Simulation summary

DD-PBE0 on r²SCAN geometries gives amorphous Si3N4 with one added Au atom (charge +1, Fermi level at mid-gap, mean over cells' lowest sites) (remark: not checked against measurements; a learned potential made the glass; the guest binds to a flaw of the glass in some cells; the glass settled further in some cells) an E_sol (ref. free Au atom) of -0.81 eV.
r²SCAN predicts that the V_Ta–Br complex in tantalum nitride (P-6m2, hexagonal) (Br next to 6 N and 7 Ta, including the vacancy's formation, Br taken from HBr with release of H2, removed Ta referred to the pure element) (remark: not checked against measurements) has a solution energy without ZPE correction of 8.70 eV and a ZPE-corrected solution energy of 8.71 eV.
PBEsol on r²SCAN geometries predicts that a substitutional W impurity at the Si site in titanium disilicide (Cmcm, orthorhombic) (the lowest of the inequivalent sites) (remark: not checked against measurements) has a solution energy of W relative to bulk W and bulk Si of 1.99 eV.
RPBE on rescaled r²SCAN geometries predicts that the V_N–F complex in tantalum nitride (Ta4N3) (I4/mmm, tetragonal) (the lowest of the inequivalent N sites, F next to 5 Ta and 4 N, including the vacancy's formation, F taken from HF with release of H2, removed N referred to the pure element) (remark: not checked against measurements) has a solution energy without ZPE correction of 3.54 eV and a dissolution energy with r2SCAN zero-point correction of 3.50 eV.
PBEsol on rescaled r²SCAN geometries gives interstitial S in CoSi (P213) (most stable site, S taken from H2S with release of H2) (remark: not checked against measurements; the small cell strains the interstitial, raising its energy) a solution energy without ZPE correction of 6.66 eV and a dissolution energy with r2SCAN zero-point correction of 6.61 eV.
PBE0-D3(BJ) on r²SCAN+rVV10 geometries predicts that one triplet O2 molecule in amorphous phase of HfAl2O5 (at one cell's lowest site, centred 0.75 Å from the nearest atom of the undisturbed glass, closest contact O to Al 2.02 Å) (remark: not checked against measurements; a learned potential made the glass; bonds of the glass change; the search can miss sites where the gas takes an electron or reacts; the gas is partly an ion, which semilocal DFT favours; some of the gas's spin passes to the glass) has a gas insertion energy E_ins (w.r.t. the free gas, negative for binding) of 0.79 eV.
PBEsol on r²SCAN geometries gives a substitutional Pd impurity at the C site in tantalum hemicarbide (P-3m1, trigonal) (remark: not checked against measurements) a Pd impurity formation energy, referenced to bulk Pd and diamond of 6.76 eV.
PBEsol on r²SCAN geometries gives a substitutional Fe impurity at the Si site in trinickel silicide (Pm-3m, cubic) (rich limits set by the pure elements or spontaneous vacancies, ignoring other compounds) (remark: not checked against measurements) a Fe impurity formation energy in the Ni-rich limit, referenced to bulk Fe of 0.12 eV and a Fe impurity formation energy in the Si-rich limit, referenced to bulk Fe of 2.24 eV.
RPBE on rescaled r²SCAN geometries predicts that a Br interstitial defect in tungsten carbide (P-6m2, hexagonal) (most stable site, Br taken from HBr with release of H2) (remark: not checked against measurements; the small cell strains the interstitial, raising its energy) has a solution energy without ZPE correction of 11.37 eV and a dissolution energy with r2SCAN zero-point correction of 11.40 eV.
RPBE on r²SCAN geometries gives a substitutional Cr impurity at the Hf site in hafnium carbide (Fm-3m, cubic) (rich limits set by the pure elements or spontaneous vacancies, ignoring other compounds) (remark: not checked against measurements) a Cr impurity formation energy in the Hf-rich limit, referenced to bulk Cr of 2.45 eV and a Cr impurity formation energy in the C-rich limit, referenced to bulk Cr of 1.33 eV.
r²SCAN predicts that a Zn interstitial defect in vanadium nitride (P-6m2, hexagonal) (remark: not checked against measurements; a structure wasn't relaxed in its final electronic state) has an E_sol(Zn) vs. bulk Zn of 9.81 eV.
PBEsol on rescaled r²SCAN geometries gives the V_Mo–B complex in molybdenum mononitride (Pnma, orthorhombic) (B next to 3 N, including the vacancy's formation, B taken from B2H6 with release of H2, removed Mo referred to the pure element) (remark: not checked against measurements; the defect's cell may have distorted, which slightly raises its energy) a solution energy without ZPE correction of 2.00 eV and a dissolution energy with r2SCAN zero-point correction of 1.72 eV.